Relaxed structures from a DFT study of MoH2Cp2 adsorbed on Mo(321) precovered with 10.8 H per nm²

They can include metastable forms and reference structures, such as a clean host or a free molecule. Learned potentials proposed many of the starting structures, and made any amorphous part.

A slab (C10H30Mo100), relaxed in rev-vdW-DF2 with the first 45 atoms held:
140
Lattice="13.6343 0 0 -5.9991 12.2436 0 0 0 25" pbc="T T F"
Mo 0 0 6
Mo 2.363 1.36 6
Mo 4.727 2.721 6
Mo 7.09 4.081 6
Mo 9.453 5.442 6
Mo -1.818 6.802 6
Mo 0.545 8.162 6
Mo 2.909 9.523 6
Mo 5.272 10.883 6
Mo 9.271 0.291 6.841
Mo 11.635 1.652 6.841
Mo 0.364 3.012 6.841
Mo 2.727 4.373 6.841
Mo 5.09 5.733 6.841
Mo 7.453 7.093 6.841
Mo -3.818 8.454 6.841
Mo -1.454 9.814 6.841
Mo 0.909 11.175 6.841
Mo 4.908 0.583 7.683
Mo 7.272 1.943 7.683
Mo 9.635 3.304 7.683
Mo -1.636 4.664 7.683
Mo 0.727 6.025 7.683
Mo 3.09 7.385 7.683
Mo 5.454 8.745 7.683
Mo 7.817 10.106 7.683
Mo -3.454 11.466 7.683
Mo 0.545 0.875 8.525
Mo 2.909 2.235 8.525
Mo 5.272 3.595 8.525
Mo 7.635 4.956 8.525
Mo 9.998 6.316 8.525
Mo -1.272 7.677 8.525
Mo 1.091 9.037 8.525
Mo 3.454 10.397 8.525
Mo 5.817 11.758 8.525
Mo 9.817 1.166 9.366
Mo 12.18 2.526 9.366
Mo 0.909 3.887 9.366
Mo 3.272 5.247 9.366
Mo 5.636 6.608 9.366
Mo 7.999 7.968 9.366
Mo -3.272 9.328 9.366
Mo -0.909 10.689 9.366
Mo 1.454 12.049 9.366
Mo 3.087 0.117 10.23
Mo 5.455 1.484 10.241
Mo 7.82 2.839 10.227
Mo 10.181 4.199 10.218
Mo -1.097 5.553 10.213
Mo 1.273 6.91 10.218
Mo 3.639 8.271 10.217
Mo 6 9.635 10.212
Mo -5.272 10.993 10.191
Mo 1.666 9.945 11.047
Mo 4.019 11.292 11.034
Mo 12.383 0.418 11.056
Mo 1.091 1.778 11.069
Mo 3.466 3.144 11.062
Mo 5.847 4.503 11.061
Mo 8.217 5.867 11.069
Mo -3.058 7.232 11.069
Mo -0.704 8.579 11.064
Mo 8.026 0.704 11.898
Mo 10.404 2.047 11.866
Mo -0.889 3.397 11.888
Mo 1.456 4.809 11.862
Mo 3.841 6.149 11.887
Mo 6.21 7.501 11.895
Mo 8.562 8.876 11.897
Mo -2.72 10.217 11.911
Mo -0.369 11.574 11.898
Mo 6.578 10.499 12.688
Mo -4.726 11.878 12.734
Mo 3.644 0.952 12.836
Mo 6.029 2.32 12.785
Mo 8.416 3.699 12.761
Mo 10.798 5.056 12.777
Mo -0.5 6.371 12.774
Mo 1.859 7.761 12.763
Mo 4.224 9.137 12.78
Mo 1.621 2.658 13.507
Mo 3.965 4.046 13.481
Mo 6.35 5.359 13.538
Mo 8.765 6.711 13.547
Mo -2.519 8.054 13.538
Mo -0.139 9.363 13.52
Mo 2.206 10.771 13.491
Mo 4.608 12.195 13.519
Mo 12.966 1.14 13.719
H 3.381 2.381 14.223
H 3.922 10.499 14.244
Mo 6.197 0.048 14.26
Mo 8.551 1.434 14.296
Mo 10.956 2.884 14.285
H 5.653 3.69 14.281
Mo -0.299 4.197 14.325
H 8.064 5.025 14.278
Mo 1.991 5.63 14.327
H 10.462 6.297 14.334
Mo 4.324 6.898 14.279
H -0.804 7.658 14.311
Mo 6.703 8.264 14.301
H 1.578 9.024 14.297
Mo -4.599 9.707 14.336
Mo -2.205 11.078 14.295
H 9.059 3.242 14.624
H 7.164 10.074 14.578
H 6.696 1.845 14.692
H 4.894 8.698 14.747
H 6.065 6.591 15.113
H 8.412 7.968 15.106
H -2.884 9.315 15.05
H -0.505 10.645 15.087
H 1.909 11.966 15.086
H 1.312 2.187 15.262
C 11.726 0.028 15.494
Mo 1.82 0.441 15.473
H 0.689 5.18 15.641
H 3.139 6.376 15.652
H -4.948 11.057 15.651
H 5.755 11.223 15.807
C 12.966 0.826 15.865
C 10.536 0.879 15.857
C 12.455 2.245 16.029
H 4.706 1.388 16.157
C 11.032 2.18 16.329
H 9.696 0.417 16.396
H -0.537 2.977 16.548
C 3.792 1.056 16.648
H 13.429 0.393 16.759
H -1.915 11.072 16.889
H 2.739 2.992 17.013
C -2.565 11.946 16.965
C 2.767 1.91 17.127
H 10.525 2.787 17.081
C -3.823 11.989 17.66
C 1.781 1.109 17.761
H -4.348 11.132 18.075
H 0.876 1.484 18.235

A slab (C10H30Mo100), relaxed in rev-vdW-DF2 with the first 45 atoms held:
140
Lattice="13.6343 0 0 -5.9991 12.2436 0 0 0 25" pbc="T T F"
Mo 0 0 6
Mo 2.363 1.36 6
Mo 4.727 2.721 6
Mo 7.09 4.081 6
Mo 9.453 5.442 6
Mo -1.818 6.802 6
Mo 0.545 8.162 6
Mo 2.909 9.523 6
Mo 5.272 10.883 6
Mo 9.271 0.291 6.841
Mo 11.635 1.652 6.841
Mo 0.364 3.012 6.841
Mo 2.727 4.373 6.841
Mo 5.09 5.733 6.841
Mo 7.453 7.093 6.841
Mo -3.818 8.454 6.841
Mo -1.454 9.814 6.841
Mo 0.909 11.175 6.841
Mo 4.908 0.583 7.683
Mo 7.272 1.943 7.683
Mo 9.635 3.304 7.683
Mo -1.636 4.664 7.683
Mo 0.727 6.025 7.683
Mo 3.09 7.385 7.683
Mo 5.454 8.745 7.683
Mo 7.817 10.106 7.683
Mo -3.454 11.466 7.683
Mo 0.545 0.875 8.525
Mo 2.909 2.235 8.525
Mo 5.272 3.595 8.525
Mo 7.635 4.956 8.525
Mo 9.998 6.316 8.525
Mo -1.272 7.677 8.525
Mo 1.091 9.037 8.525
Mo 3.454 10.397 8.525
Mo 5.817 11.758 8.525
Mo 9.817 1.166 9.366
Mo 12.18 2.526 9.366
Mo 0.909 3.887 9.366
Mo 3.272 5.247 9.366
Mo 5.636 6.608 9.366
Mo 7.999 7.968 9.366
Mo -3.272 9.328 9.366
Mo -0.909 10.689 9.366
Mo 1.454 12.049 9.366
Mo 3.087 0.117 10.22
Mo 5.471 1.47 10.211
Mo 7.824 2.833 10.212
Mo 10.186 4.197 10.223
Mo -1.09 5.553 10.222
Mo 1.267 6.919 10.212
Mo 3.633 8.267 10.19
Mo 5.99 9.639 10.231
Mo -5.283 11.001 10.228
Mo 3.483 3.152 11.044
Mo -0.714 8.586 11.043
Mo 1.66 9.947 11.047
Mo 12.361 0.406 11.092
Mo 1.098 1.778 11.062
Mo 5.859 4.503 11.055
Mo 8.214 5.865 11.064
Mo -3.063 7.228 11.056
Mo 4.016 11.299 11.058
Mo 8.058 0.69 11.919
Mo 10.394 2.062 11.866
Mo -0.9 3.436 11.905
Mo 1.476 4.789 11.885
Mo 3.844 6.145 11.876
Mo 6.184 7.493 11.896
Mo 8.541 8.868 11.904
Mo -2.723 10.232 11.883
Mo -0.351 11.586 11.873
Mo 3.694 0.966 12.719
Mo 6.047 2.336 12.74
Mo 1.86 7.77 12.721
Mo 4.181 9.109 12.736
Mo 8.424 3.649 12.776
Mo 10.754 5.087 12.784
Mo -0.506 6.422 12.777
Mo 6.555 10.507 12.804
Mo -4.713 11.844 12.782
Mo 1.681 2.645 13.491
Mo 4.056 3.97 13.511
Mo 6.394 5.356 13.53
Mo 8.75 6.673 13.521
Mo -2.534 8.115 13.519
Mo -0.152 9.457 13.51
Mo 2.202 10.766 13.532
Mo 12.896 1.314 13.585
Mo 4.55 12.117 13.671
H 1.03 0.991 14.209
Mo 2.014 5.553 14.227
H 1.523 9.011 14.247
Mo 6.155 0.165 14.316
Mo 8.477 1.517 14.278
H 3.365 2.256 14.264
Mo 10.902 2.839 14.328
H 5.75 3.592 14.29
Mo -0.348 4.238 14.29
H 8.11 4.942 14.302
H 10.463 6.428 14.299
Mo 4.358 6.996 14.315
H -0.825 7.794 14.272
Mo 6.734 8.318 14.288
Mo -4.549 9.615 14.288
Mo -2.146 11.011 14.35
H -2.208 4.634 14.669
H -4.038 11.421 14.658
H 0.185 5.999 14.75
H 6.489 10.093 14.899
H 3.718 5.201 15.02
H 3.3 11.205 15.02
H 1.346 3.876 15.085
H 6.051 6.572 15.11
H -0.419 10.6 15.079
H 8.39 7.965 15.15
H -2.862 9.322 15.16
H 4.53 0.262 15.309
Mo 4.583 9.95 15.439
H 7.16 1.169 15.59
C 12.679 0.58 15.738
C 5.318 12.224 15.774
C 10.387 1.148 16.011
H 7.561 12.225 15.975
C 12.561 1.97 16.108
H 3.502 6.96 16.261
H 1.818 9.038 16.314
C 11.185 2.286 16.423
H 9.394 0.972 16.458
H -0.232 2.574 16.459
C 3.808 8.01 16.501
H 5.274 11.466 16.608
C 2.845 9.062 16.667
H 10.865 3.102 17.073
C 5.005 8.39 17.212
H 5.899 7.782 17.317
C 3.455 10.096 17.434
C 4.786 9.665 17.774
H 2.976 11.019 17.753
H 5.508 10.221 18.369

A slab (C10H30Mo100), relaxed in rev-vdW-DF2 with the first 45 atoms held:
140
Lattice="13.6343 0 0 -5.9991 12.2436 0 0 0 25" pbc="T T F"
Mo 0 0 6
Mo 2.363 1.36 6
Mo 4.727 2.721 6
Mo 7.09 4.081 6
Mo 9.453 5.442 6
Mo -1.818 6.802 6
Mo 0.545 8.162 6
Mo 2.909 9.523 6
Mo 5.272 10.883 6
Mo 9.271 0.291 6.841
Mo 11.635 1.652 6.841
Mo 0.364 3.012 6.841
Mo 2.727 4.373 6.841
Mo 5.09 5.733 6.841
Mo 7.453 7.093 6.841
Mo -3.818 8.454 6.841
Mo -1.454 9.814 6.841
Mo 0.909 11.175 6.841
Mo 4.908 0.583 7.683
Mo 7.272 1.943 7.683
Mo 9.635 3.304 7.683
Mo -1.636 4.664 7.683
Mo 0.727 6.025 7.683
Mo 3.09 7.385 7.683
Mo 5.454 8.745 7.683
Mo 7.817 10.106 7.683
Mo -3.454 11.466 7.683
Mo 0.545 0.875 8.525
Mo 2.909 2.235 8.525
Mo 5.272 3.595 8.525
Mo 7.635 4.956 8.525
Mo 9.998 6.316 8.525
Mo -1.272 7.677 8.525
Mo 1.091 9.037 8.525
Mo 3.454 10.397 8.525
Mo 5.817 11.758 8.525
Mo 9.817 1.166 9.366
Mo 12.18 2.526 9.366
Mo 0.909 3.887 9.366
Mo 3.272 5.247 9.366
Mo 5.636 6.608 9.366
Mo 7.999 7.968 9.366
Mo -3.272 9.328 9.366
Mo -0.909 10.689 9.366
Mo 1.454 12.049 9.366
Mo 3.087 0.114 10.231
Mo 5.454 1.482 10.238
Mo 7.823 2.839 10.23
Mo 10.179 4.202 10.22
Mo -1.094 5.552 10.218
Mo 1.268 6.911 10.223
Mo 3.636 8.269 10.206
Mo 5.998 9.632 10.204
Mo -5.276 10.997 10.191
Mo 3.468 3.13 11.045
Mo 1.661 9.949 11.045
Mo 4.022 11.296 11.032
Mo 12.384 0.414 11.06
Mo 1.091 1.779 11.07
Mo 5.84 4.503 11.067
Mo 8.215 5.872 11.063
Mo -3.06 7.231 11.075
Mo -0.705 8.578 11.066
Mo 8.024 0.703 11.898
Mo 10.41 2.041 11.874
Mo -0.893 3.398 11.889
Mo 1.469 4.808 11.883
Mo 3.832 6.142 11.866
Mo 6.199 7.496 11.893
Mo 8.562 8.881 11.892
Mo -2.723 10.22 11.911
Mo -0.363 11.572 11.898
Mo 1.855 7.756 12.746
Mo 4.225 9.128 12.745
Mo 6.571 10.478 12.702
Mo -4.724 11.878 12.732
Mo 3.65 0.964 12.839
Mo 6.03 2.311 12.787
Mo 8.423 3.704 12.761
Mo 10.791 5.06 12.785
Mo -0.502 6.376 12.782
Mo 1.622 2.659 13.495
Mo 3.997 4.078 13.524
Mo 6.372 5.378 13.495
Mo -2.528 8.057 13.538
Mo -0.141 9.364 13.51
Mo 2.226 10.755 13.503
Mo 4.605 12.176 13.523
Mo 8.716 6.735 13.568
Mo 12.963 1.14 13.716
H 3.389 2.399 14.214
Mo 6.201 0.037 14.26
Mo 8.559 1.433 14.288
Mo 10.956 2.889 14.289
H 5.702 3.688 14.252
Mo -0.295 4.218 14.327
H 8.049 5.047 14.301
Mo 2.004 5.608 14.339
H 10.439 6.314 14.327
Mo 4.353 6.961 14.336
H -0.81 7.664 14.307
Mo 6.667 8.257 14.27
H 1.572 9.051 14.282
Mo -4.612 9.717 14.344
H 3.942 10.402 14.258
Mo -2.208 11.074 14.29
H 9.055 3.246 14.626
H 7.166 10.098 14.591
H 6.703 1.836 14.684
H 3.714 5.1 15.147
H 8.395 7.984 15.134
H -2.892 9.321 15.052
H -0.507 10.641 15.084
H 1.919 11.96 15.082
H 1.327 2.187 15.252
H 2.742 7.048 15.348
C 11.73 0.042 15.496
Mo 1.829 0.446 15.466
H 5.423 7.854 15.628
H 0.723 5.14 15.662
H -4.943 11.066 15.66
H 5.758 11.239 15.814
C 12.974 0.837 15.863
C 10.544 0.898 15.859
C 12.467 2.261 16.018
H 4.717 1.383 16.139
C 11.044 2.197 16.331
H 9.701 0.441 16.398
H -0.522 2.989 16.538
C 3.802 1.059 16.634
H 13.426 0.41 16.765
H -1.915 11.076 16.892
H 2.76 3.004 16.98
C -2.56 11.954 16.963
C 2.782 1.923 17.107
H 10.543 2.802 17.088
C 1.793 1.132 17.749
C -3.817 12.009 17.66
H -4.347 11.159 18.081
H 0.891 1.514 18.219

A slab (C10H30Mo100), relaxed in rev-vdW-DF2 with the first 45 atoms held:
140
Lattice="13.6343 0 0 -5.9991 12.2436 0 0 0 25" pbc="T T F"
Mo 0 0 6
Mo 2.363 1.36 6
Mo 4.727 2.721 6
Mo 7.09 4.081 6
Mo 9.453 5.442 6
Mo -1.818 6.802 6
Mo 0.545 8.162 6
Mo 2.909 9.523 6
Mo 5.272 10.883 6
Mo 9.271 0.291 6.841
Mo 11.635 1.652 6.841
Mo 0.364 3.012 6.841
Mo 2.727 4.373 6.841
Mo 5.09 5.733 6.841
Mo 7.453 7.093 6.841
Mo -3.818 8.454 6.841
Mo -1.454 9.814 6.841
Mo 0.909 11.175 6.841
Mo 4.908 0.583 7.683
Mo 7.272 1.943 7.683
Mo 9.635 3.304 7.683
Mo -1.636 4.664 7.683
Mo 0.727 6.025 7.683
Mo 3.09 7.385 7.683
Mo 5.454 8.745 7.683
Mo 7.817 10.106 7.683
Mo -3.454 11.466 7.683
Mo 0.545 0.875 8.525
Mo 2.909 2.235 8.525
Mo 5.272 3.595 8.525
Mo 7.635 4.956 8.525
Mo 9.998 6.316 8.525
Mo -1.272 7.677 8.525
Mo 1.091 9.037 8.525
Mo 3.454 10.397 8.525
Mo 5.817 11.758 8.525
Mo 9.817 1.166 9.366
Mo 12.18 2.526 9.366
Mo 0.909 3.887 9.366
Mo 3.272 5.247 9.366
Mo 5.636 6.608 9.366
Mo 7.999 7.968 9.366
Mo -3.272 9.328 9.366
Mo -0.909 10.689 9.366
Mo 1.454 12.049 9.366
Mo 3.091 0.117 10.219
Mo 5.472 1.47 10.214
Mo 7.824 2.833 10.217
Mo 10.184 4.198 10.227
Mo -1.09 5.55 10.221
Mo 1.264 6.917 10.214
Mo 3.632 8.269 10.188
Mo 5.991 9.639 10.224
Mo -5.28 11.002 10.225
Mo 3.479 3.147 11.042
Mo -0.707 8.583 11.048
Mo 1.659 9.943 11.047
Mo 12.361 0.409 11.096
Mo 1.1 1.776 11.06
Mo 5.856 4.506 11.061
Mo 8.213 5.865 11.061
Mo -3.059 7.228 11.059
Mo 4.018 11.304 11.056
Mo 8.057 0.677 11.92
Mo 10.389 2.062 11.869
Mo -0.903 3.435 11.909
Mo 1.475 4.782 11.886
Mo 3.833 6.144 11.855
Mo 6.18 7.497 11.888
Mo 8.544 8.866 11.898
Mo -2.717 10.23 11.886
Mo -0.348 11.579 11.879
Mo 3.697 0.962 12.724
Mo 6.05 2.335 12.746
Mo 1.866 7.762 12.72
Mo 4.183 9.129 12.719
Mo 8.41 3.667 12.789
Mo 10.748 5.098 12.785
Mo -0.506 6.418 12.789
Mo 6.548 10.502 12.787
Mo -4.709 11.841 12.777
Mo 1.683 2.639 13.492
Mo 4.062 3.965 13.51
Mo 6.352 5.394 13.488
Mo 8.716 6.692 13.533
Mo -2.541 8.104 13.523
Mo -0.141 9.451 13.518
Mo 2.209 10.759 13.54
Mo 12.914 1.291 13.581
Mo 4.552 12.1 13.701
H 1.04 0.984 14.218
Mo 2.02 5.53 14.229
Mo 6.159 0.144 14.324
Mo 8.466 1.48 14.284
H 3.37 2.259 14.266
Mo 10.905 2.84 14.343
H 5.744 3.606 14.293
Mo -0.356 4.225 14.292
H 8.025 5.074 14.33
H 10.434 6.423 14.306
Mo 4.353 7.006 14.278
H -0.827 7.792 14.274
Mo 6.707 8.353 14.285
H 1.54 9.006 14.271
Mo -4.553 9.604 14.282
Mo -2.152 11.003 14.347
H 8.99 3.28 14.692
H -2.213 4.629 14.686
H 0.182 6.002 14.717
H -4.041 11.414 14.653
H 3.748 5.203 15.013
H 6.533 10.12 14.98
H 3.326 11.132 15.019
H 1.342 3.879 15.099
H 8.362 7.955 15.148
H -0.434 10.592 15.095
H -2.876 9.317 15.159
H 4.499 0.284 15.264
Mo 4.681 9.903 15.445
H 7.159 1.148 15.6
C 12.67 0.556 15.71
C 5.316 12.188 15.812
C 10.379 1.113 16
H 7.554 12.217 15.981
C 12.541 1.965 16.058
H 3.541 6.903 16.252
H 9.383 0.944 16.443
C 11.167 2.261 16.415
H -0.254 2.562 16.428
C 3.905 7.927 16.515
H 1.947 9.02 16.514
H 5.26 11.497 16.687
C 2.994 8.992 16.803
H 10.853 3.04 17.11
H 6.058 7.609 17.116
C 5.184 8.258 17.09
C 3.701 9.986 17.53
C 5.059 9.53 17.708
H 3.277 10.913 17.91
H 5.847 10.046 18.253
